Computed values

Cu₂Si (space group #225) was studied in PET-OMat-S (machine-learned potential) (remark: without LO-TO splitting), where its highest-frequency Γ mode without LO–TO splitting equals 325 1/cm.